DFT results

EuOsSi (P4/nmm) by r2SCAN => saturation magnetisation μ_0M_s 1.31 T, spin polarisation P(EF) 55 %
Zr2CrNiIr2Al2 (P-4m2) by r2SCAN => saturation magnetisation μ_0M_s 0.19 T, spin polarisation P(EF) 68 %
Ni2Rh5Pt2 (C2/m) by r2SCAN => saturation magnetisation μ_0M_s 0.57 T, spin polarisation P(EF) -7 %
GdSbAt6 (C2) by r²SCAN+rVV10 => saturation magnetisation μ_0M_s 0.23 T
C15 CaIr2 by r2SCAN => saturation magnetisation μ_0M_s 0.098 T, spin polarisation P(EF) 2 %
Ta4MoSe10 (R3m) by r²SCAN+rVV10 => saturation magnetisation μ_0M_s 0.10 T, spin polarisation P(EF) -36 %
MoZn2Al (P4/mmm) by r2SCAN => saturation magnetisation μ_0M_s 0.095 T, spin polarisation P(EF) 38 %
PaPuSe4 (P4/mmm) by r²SCAN+rVV10 => saturation magnetisation μ_0M_s 0.37 T, spin polarisation P(EF) 100 %
Na6TlF12 (R-3) by r2SCAN => saturation magnetisation μ_0M_s 0.13 T
Cs2IrI2Cl4 (I4/mmm) by r²SCAN+rVV10 => saturation magnetisation μ_0M_s 0.041 T, spin polarisation P(EF) -99 %
Rb5Np2Cl12 (P-1) by r²SCAN+U => saturation magnetisation μ_0M_s 0.13 T, spin polarisation P(EF) 100 %
NaAuNpSe3 (Cmcm) by r²SCAN+rVV10 => saturation magnetisation μ_0M_s 0.24 T
Tl3Pu2ZrS6 (C2/m) by r²SCAN+rVV10 => saturation magnetisation μ_0M_s 0.42 T, spin polarisation P(EF) 100 %
YHfCo4 (F-43m) by r2SCAN => saturation magnetisation μ_0M_s 0.51 T, spin polarisation P(EF) -28 %
HfZrMo (I4mm) by r2SCAN => saturation magnetisation μ_0M_s 0.14 T, spin polarisation P(EF) 11 %
Li2CeBiS4 (P2/m) by r2SCAN => saturation magnetisation μ_0M_s 0.066 T
Li6CrO5Br (I-4m2) by r²SCAN+U => saturation magnetisation μ_0M_s 0.078 T
ScTaCoRu (F-43m) by r2SCAN => saturation magnetisation μ_0M_s 0.20 T, spin polarisation P(EF) 78 %
Ni2Mn3W(PO4)6 (P1) by r²SCAN+U => saturation magnetisation μ_0M_s 0.24 T
NbFe4B2 (Cmmm) by r2SCAN => saturation magnetisation μ_0M_s 1.48 T, spin polarisation P(EF) 18 %
MnSO4·5H2O (P-1) by r²SCAN+U+rVV10 => saturation magnetisation μ_0M_s 0.32 T
Cs2Mg3VF12 (C2/m) by r²SCAN+U => saturation magnetisation μ_0M_s 0.042 T
CsAg2IrCl8 (P-1) by r²SCAN+rVV10 => saturation magnetisation μ_0M_s 0.073 T, spin polarisation P(EF) -85 %
EuI2 (europous iodide) (P2_1/c) by r²SCAN+rVV10 => saturation magnetisation μ_0M_s 0.68 T
NpO2(IO3)2 (P2_1/c) by r²SCAN+rVV10 => saturation magnetisation μ_0M_s 0.068 T
MnPd4Ag3 (I4/mmm) by r2SCAN => saturation magnetisation μ_0M_s 0.44 T, spin polarisation P(EF) 10 %
Co2ScSnO6 (R3) by r²SCAN+U => saturation magnetisation μ_0M_s 0.33 T
NbVMn2 (P4/mmm) by r2SCAN => saturation magnetisation μ_0M_s 0.29 T, spin polarisation P(EF) 9 %
U2N2Po (I4/mmm) by r2SCAN => saturation magnetisation μ_0M_s 0.46 T, spin polarisation P(EF) 100 %
K2NaSnF8 (P2/m) by r2SCAN => saturation magnetisation μ_0M_s 0.057 T
C26H24Br2CoN4O8 (P-1) by r²SCAN+rVV10 => saturation magnetisation μ_0M_s 0.052 T
Ti5MnSb2 (I4/mcm) by r2SCAN => saturation magnetisation μ_0M_s 0.11 T, spin polarisation P(EF) 23 %